Calculated properties

At the HSE level, Ba on Pt's site in Ba2PtZrO6 in Fm-3m (remark: further charges may be stable) shows a transition level ε(-1/-2) measured from the VBM of 0.97 eV and a transition level ε(-1/-2) measured down from the CBM of 2.34 eV.

According to HSE, a missing O atom in ZrMo2O8 in C2/m (4i site at (0.16, 0, 0.28)) (remark: further charges may be stable) has a transition level ε(+2/+1) measured from the VBM of 3.51 eV and a transition level ε(+2/+1) measured down from the CBM of 0.92 eV.

According to r²SCAN with HSE06 band edges, a missing N atom in Zr3O3N2 in Cmcm has a transition level ε(+3/+2) measured from the VBM of 1.65 eV, a transition level ε(+3/+2) measured down from the CBM of 2.43 eV, a transition level ε(+2/+1) measured from the VBM of 2.19 eV and a transition level ε(+2/+1) measured down from the CBM of 1.88 eV.

At the r²SCAN+rVV10 with HSE06 band edges level, In at the Cd position in Cu2CdGeTe2Se2 in Fmm2 shows a transition level ε(+1/0) measured from the VBM of 0.59 eV and a transition level ε(+1/0) measured down from the CBM of 0.02 eV.

At the HSE level, La vacancy in La3AgSiS7 in P63 shows a transition level ε(-1/-3) measured from the VBM of 1.21 eV and a transition level ε(-1/-3) measured down from the CBM of 1.59 eV.

At the HSE level, a missing Zn atom in inverse spinel Zn2SnO4 in Imma (multiplicity 4, Wyckoff letter c, fractional position 0.25, 0.25, 0.25) (remark: further charges may be stable) shows a transition level ε(0/-2) measured from the VBM of 1.10 eV and a transition level ε(0/-2) measured down from the CBM of 1.72 eV.

At the r²SCAN with HSE06 band edges level, V on Ca's site in CaAs2O6 in P-31m (remark: further charges may be stable) shows a transition level ε(+3/+2) measured from the VBM of 1.67 eV, a transition level ε(+3/+2) measured down from the CBM of 4.04 eV, a transition level ε(+2/+1) measured from the VBM of 2.07 eV, a transition level ε(+2/+1) measured down from the CBM of 3.64 eV, a transition level ε(+1/0) measured from the VBM of 3.12 eV and a transition level ε(+1/0) measured down from the CBM of 2.59 eV.

At the DD-RSH-CAM level, Al in an interstitial position in 2H-WSe2 (remark: further charges may be stable) shows a transition level ε(+3/+2) measured from the VBM of 0.04 eV, a transition level ε(+3/+2) measured down from the CBM of 1.48 eV, a transition level ε(+2/+1) measured from the VBM of 0.34 eV, a transition level ε(+2/+1) measured down from the CBM of 1.18 eV, a transition level ε(+1/0) measured from the VBM of 1.46 eV and a transition level ε(+1/0) measured down from the CBM of 0.06 eV.

According to DD-RSH-CAM, F vacancy in Ba2Y(CO3)2F3 in Pbcn (site 4c at 0 0.1 0.25) (remark: further charges may be stable) has a transition level ε(+1/0) measured from the VBM of 7.28 eV, a transition level ε(+1/0) measured down from the CBM of 2.84 eV, a transition level ε(0/-1) measured from the VBM of 8.28 eV and a transition level ε(0/-1) measured down from the CBM of 1.84 eV.

According to HSE, P at the S position in NbS4 in C2/c (crystallographic site 8f, atomic coordinates (0.25, 0.44, 0.56)) has a transition level ε(0/-1) measured from the VBM of 0.71 eV and a transition level ε(0/-1) measured down from the CBM of 0.90 eV.

According to r²SCAN with HSE06 band edges, a missing Cu atom in CuGa2AsS2 in I-4m2 has a transition level ε(0/-1) measured from the VBM of 0.07 eV and a transition level ε(0/-1) measured down from the CBM of 1.09 eV.

At the HSE level, Sb vacancy in GaAl2Sb3 in Cc (site 4a at 0.12 0.08 0.37) (remark: further charges may be stable) shows a transition level ε(+3/+1) measured from the VBM of 0.01 eV, a transition level ε(+3/+1) measured down from the CBM of 1.57 eV, a transition level ε(+1/-1) measured from the VBM of 0.57 eV, a transition level ε(+1/-1) measured down from the CBM of 1.01 eV, a transition level ε(-1/-3) measured from the VBM of 0.98 eV and a transition level ε(-1/-3) measured down from the CBM of 0.60 eV.

According to HSE, Co in an interstitial position next to a Ge substitutional in Si (remark: at or just beyond a band edge in HSE06) has a transition level ε(+1/0) measured from the VBM of 1.14 eV and a transition level ε(+1/0) measured down from the CBM of 0.01 eV.

According to r²SCAN, interstitial H next to interstitial H in zinc-blende ZnSe in F-43m has a transition level ε(+2/0) measured from the VBM of -0.19 eV.

According to r²SCAN with HSE06 band edges, S on the Sb site in alpha-NaSbS2 (remark: further charges may be stable) has a transition level ε(+1/-1) measured from the VBM of 0.15 eV and a transition level ε(+1/-1) measured down from the CBM of 1.42 eV.

At the r²SCAN with HSE06 band edges level, a missing Ga atom in In3GaO6 in Ia-3 (remark: further charges may be stable) shows a transition level ε(+2/+1) measured from the VBM of 0.75 eV, a transition level ε(+2/+1) measured down from the CBM of 1.99 eV, a transition level ε(+1/0) measured from the VBM of 1.35 eV, a transition level ε(+1/0) measured down from the CBM of 1.40 eV, a transition level ε(-2/-3) measured from the VBM of 1.91 eV and a transition level ε(-2/-3) measured down from the CBM of 0.84 eV.

According to HSE, Zr at the Nd position in NdMoO4Br in P-1 (2i site at (0.1, 0.36, 0.23)) (remark: further charges may be stable; 4f levels left out) has a transition level ε(+1/0) measured from the VBM of 2.40 eV and a transition level ε(+1/0) measured down from the CBM of 0.67 eV.

According to HSE, a Cd interstitial in MgCdTe2 in Cm (remark: further charges may be stable) has a transition level ε(+2/+1) measured from the VBM of 1.70 eV, a transition level ε(+2/+1) measured down from the CBM of 0.69 eV, a transition level ε(+1/0) measured from the VBM of 1.87 eV and a transition level ε(+1/0) measured down from the CBM of 0.52 eV.

At the HSE level, a missing Sn atom in Janus SnSeS shows a transition level ε(+4/+2) measured from the VBM of 0.23 eV, a transition level ε(+4/+2) measured down from the CBM of 1.39 eV, a transition level ε(+2/+1) measured from the VBM of 0.60 eV, a transition level ε(+2/+1) measured down from the CBM of 1.03 eV, a transition level ε(+1/0) measured from the VBM of 0.70 eV and a transition level ε(+1/0) measured down from the CBM of 0.92 eV.

According to HSE, Sr on Ca's site in Sr2CaWO6 in I4/m (remark: The perfect crystal gains by a distortion that a defect or a carrier set off in another calculation, so it is probably unstable at 0 K, and these numbers are for the undistorted form) has a transition level ε(+1/0) measured from the VBM of 1.06 eV and a transition level ε(+1/0) measured down from the CBM of 3.47 eV.

According to DD-RSH-CAM, Sb at the Se position in GaSe2 in P1 (1a position with (x, y, z) = (0.4, 0.49, 0.43)) has a transition level ε(+1/0) measured from the VBM of 0.93 eV, a transition level ε(+1/0) measured down from the CBM of 0.87 eV, a transition level ε(0/-1) measured from the VBM of 1.13 eV and a transition level ε(0/-1) measured down from the CBM of 0.67 eV.

According to r²SCAN with HSE06 band edges, H in an interstitial position in cubic inverse perovskite Ca3GeO has a transition level ε(+1/-1) measured from the VBM of 0.35 eV and a transition level ε(+1/-1) measured down from the CBM of 0.14 eV.

According to HSE, Y at the La position next to Sr at the La position in hexagonal La2O3 in P-3m1 has a transition level ε(0/-1) measured from the VBM of 0.66 eV and a transition level ε(0/-1) measured down from the CBM of 4.65 eV.

According to HSE, H in an interstitial position in antiferroelectric PbZrO3 (remark: further charges may be stable) has a transition level ε(+1/-1) measured from the VBM of 3.10 eV and a transition level ε(+1/-1) measured down from the CBM of 0.78 eV.

According to HSE, P at the S position in ZrS2 in R-3m (multiplicity 6, Wyckoff letter c, fractional position 0, 0, 0.38) (remark: further charges may be stable) has a transition level ε(+1/-1) measured from the VBM of 0.64 eV and a transition level ε(+1/-1) measured down from the CBM of 0.99 eV.

According to DD-RSH-CAM, O at the N position in CuPN2 in I-42d has a transition level ε(+1/-1) measured from the VBM of 2.81 eV and a transition level ε(+1/-1) measured down from the CBM of 1.32 eV.

At the HSE level, a missing Sn atom in ZrSnS3 in Pnma shows a transition level ε(0/-2) measured from the VBM of 0.63 eV and a transition level ε(0/-2) measured down from the CBM of 0.90 eV.

According to r²SCAN with HSE06 band edges, La at the Ca position in orthorhombic CaGeO3 perovskite has a transition level ε(+1/0) measured from the VBM of 3.86 eV and a transition level ε(+1/0) measured down from the CBM of 0.02 eV.

At the HSE level, a missing Cu atom in lisiguangite (BiCuPtS3) shows a transition level ε(0/-1) measured from the VBM of 0.01 eV and a transition level ε(0/-1) measured down from the CBM of 1.26 eV.

According to r²SCAN+rVV10 with HSE06 band edges, N at the Se position in In2TeSe2 in I41md has a transition level ε(0/-1) measured from the VBM of 0.86 eV and a transition level ε(0/-1) measured down from the CBM of 1.34 eV.

According to HSE, S on F's site in C32H28F6N8O4Zn in P-1 (site 2i at 0.5 1.0 0.66) has a transition level ε(+1/0) measured from the VBM of 1.85 eV, a transition level ε(+1/0) measured down from the CBM of 3.42 eV, a transition level ε(0/-1) measured from the VBM of 2.20 eV and a transition level ε(0/-1) measured down from the CBM of 3.07 eV.

According to r²SCAN with HSE06 band edges, Al at the Zr position in NZP-type SrZr4(PO4)6 (multiplicity 6, Wyckoff letter c, fractional position 0, 0, 0.15) (remark: further charges may be stable) has a transition level ε(0/-1) measured from the VBM of 1.74 eV and a transition level ε(0/-1) measured down from the CBM of 4.67 eV.